amorphous SiO$_2$ film surface with an areal OH density of 4.1/nm², reaction pyrrole → NC4H4* + H* (by N-H scission, opening one of the surface's Si-O bonds), surface cell area 1.45 nm² / optB88-vdW//r²SCAN+rVV10 (remark: r2SCAN+rVV10 missed its lab check on barriers; one patch of a glass that a learned potential made; the slab has a lower form) / TS energy relative to separated reactants: 1.21 eV
W(110) (clean surface), reaction Hf(NMe2)4 → Hf(NMe2)3* + NMe2* (Hf(NMe2)4 = tetrakis(dimethylamido)hafnium) at a full inhibitor layer of (diethylamino)trimethylsilane (bound by SiMe3(NEt2) → SiC7H18N* + ½ H2; 2.0 per nm²), surface cell area 1.48 nm² / rev-vdW-DF2//r²SCAN+rVV10 (remark: not checked against measurements; an unconfirmed saddle; other bonds change too; the inhibitors move aside, over an unknown barrier) / TS energy relative to separated reactants: 1.52 eV / ΔE$_{TS}$, inhibited minus uninhibited surface, each at its best site: 4.52 eV